Simulation summary

tetragonal Sn2In2Pt15Hf (space group P4/mmm, no. 123) by Meep, on r2SCAN -> contrast of the reticle's dense line/space pattern 96.1 %, mask's best-focus shift between two pitches 6.3 nm
cubic Sn4Ir4Ta3Hf (space group P-43m, no. 215) by Meep, on r2SCAN -> contrast of the reticle's dense line/space pattern 91.9 %, mask's best-focus shift between two pitches 7.5 nm